We ran DFT (PBEsol) on MnCrO₄ in Cmcm (remark: not the ground state) and found that its maximum atom-resolved spin moment is 3.585 Bohr magnetons.
When W₂MnMgO₈ in P1̄ ((2,2) superlattice) is calculated with optB88-vdW (remark: not the ground state), the maximum atom-resolved spin moment is 4.455 Bohr magnetons.